Calculations on monoclinic GeZr2O6 (Cm) (fixed HfZr2O6 cell) with BLYP yield a calculated smallest direct gap of 2.378 eV.